parallel-plate capacitor of wurtzite-type Al0.67Sc0.33N(0001) with both Pt(111) plates grounded, 8 cation planes thick, ordered alloy with zigzag chains of the rarer cation, fcc Pt strained to fit the film, single domain, with In in place of all the outermost cations at its top interface, at the top electrode
functional: PBEsol on r2SCAN+rVV10 geometries
remark: the same calculation in r2SCAN+rVV10 missed its lab check; a band edge is near the Fermi level in r2SCAN+rVV10, so carriers may spill into the film; an interface reacted; includes any change in the interface's bonding
change in the electron barrier on polarization switching (pointing away from the electrode minus toward it): -0.79 eV

protolytic elimination of HCl from Ta(OH)3Cl2 + H2O to form Ta(OH)4Cl in the gas phase
functional: CCSD(T)//ωB97X-D3(BJ)
remark: the same calculation in ωB97M-V missed its lab check on activation energies; the saddle lies below the separated products; its basis overbinds saddles with such heavy atoms, so the barrier is probably too low
activation enthalpy at 298 K (from separated reactants, singlet path): 3.8 kJ/mol

clean β-Mo2N(001), etch step CH3F(g) → CH3 (on 1 Mo) + F (on 1 Mo) (CH3F breaking its C-F bond), lateral cell area of 1.44 nm²
functional: r2SCAN+rVV10
remark: r2SCAN+rVV10's magnetism here may be an artefact; the surface is metastable, as it has a lower form
zero-point correction to the reaction energy (from the separated reactants to the product): -0.05 eV

parallel-plate capacitor of wurtzite-type Zn0.67Mg0.33O(0001) with both Mo(110) plates grounded, 8 cation planes thick, ordered alloy with zigzag chains of the rarer cation, bcc Mo strained to fit the film, single domain, at the interface that the polarization points toward
functional: r2SCAN+rVV10
remark: not checked against measurements; the electrode is strained by up to 5.3%; an interface reacted; the film reconstructed here
areal density of contacts from the film's Mg to the electrode's Mo: 6.1 per nm²
shortest length of contacts from the film's Mg to the electrode's Mo: 2.85 Å
mean length of contacts from the film's Mg to the electrode's Mo: 3.10 Å

zinc blende boron phosphide (space group No. 216), substitutional barium on the boron site (BaB)
functional: HSE06
remark: unreliable, as a larger cell changes the relaxation energy greatly; not checked against measurements
relaxation energy (hole capture at charge -1): 0.16 eV
mean phonon energy (hole capture at charge -1): 52 meV

baddeleyite-type hafnium oxide, niobium-yttrium pair (NbHf–YHf), lowest formation energy configuration for each q
functional: HSEsol
remark: its two charges lie on unlike sites or axes; not checked against measurements
transition level above valence band (0/-1): 4.10 eV
pressure coefficient of the transition level's height above the valence band (0/-1): 23 meV/GPa
pressure coefficient of the transition level's depth below the conduction band (0/-1): -12 meV/GPa

zircon-type hafnium silicate, lanthanum-lanthanum pair (LaHf–LaHf), spin-1 center in the 0 charge state, symmetry close to C1
functional: r2SCAN on HSE06 geometries
remark: the defect's images may have set the spin's place
net spin on all the Hf atoms: -0.03 electrons
net spin on all the La atoms: 0.03 electrons
net spin on all the O atoms: 2.03 electrons
net spin on all the Si atoms: -0.03 electrons

Ti(OiPr)4 adsorbed on bare GaAs(110), coverage 0.55 per nm², intact
functional: r2SCAN+rVV10
remark: this method missed its lab check
adsorption energy (negative if bound): -1.92 eV

bare C54-TiSi2(001), Si atom (bonded to O and 3 C) of intact adsorbed SiMe3(OMe), coverage 0.64 per nm²
functional: RPBE ΔSCF on r2SCAN+rVV10 geometries
remark: not checked against measurements; the thin slab distorts; the surface is metastable, as it has a lower form; at best metastable, as a reacted form is lower; a bond of the surface opens; the hole is probably overscreened in this small cell
core-level Si 2p3/2 binding-energy shift (relative to Si bonded to O and 3 C in gaseous SiMe3(OMe), after adding the adsorbate-free surface's work function): -0.34 eV

CH2N adsorbed on Sc/Si-terminated ScSi(010) (axes c < a < b)
functional: rev-vdW-DF2
shortest bond from adsorbate C to surface Sc: 2.53 Å
shortest bond from adsorbate H to surface Sc: 2.21 Å
shortest bond from adsorbate N to surface Sc: 2.17 Å
longest C-H bond length within the adsorbate: 1.15 Å
C-N bond length within the adsorbate: 1.26 Å

HCHO* dissociation into CH2* + O* on the Ir(111) surface at an acac coverage of 3.1 nm⁻², 1.61 nm² cell, acac: acetylacetonate
functional: harmonic transition-state theory on optB88-vdW//rev-vdW-DF2
remark: the same calculation in rev-vdW-DF2 missed its lab check on clean surfaces' barriers; the layer has a lower arrangement that the search missed; the barrier may be too high, as the path starts above the reactants' lowest state; the search may have missed a lower arrangement of the layer
log10 of the reaction probability per collision from the gas (300 °C, if the layer doesn't block it): -11.7

α-cristobalite SiO2(101) surface with 4.9 single silanol groups/nm², reaction In-O-H* + TiCl4 → In-O-TiCl3* + HCl (next cycle's ligand exchange; following O-H* + InMe3 → O-InMe2* + CH4 and then O-InMe2* + H2O → O-InMe(OH)* + CH4 and then O-InMe(OH)* + H2O → O-In(OH)2* + CH4; the grafted In is bonded to one O and one OH of the surface), periodic cell with a 1.63 nm² cross section
functional: r2SCAN+rVV10
remark: other bonds change too; the starting surface has a lower form; charges from the smooth valence density
Bader charge of the reacting O atom at the transition state: -1.20 e
Bader charge of the reacting H atom at the transition state: 0.58 e
Bader charge of the reacting Ti atom at the transition state: 2.07 e
Bader charge of the reacting Cl atom at the transition state: -0.64 e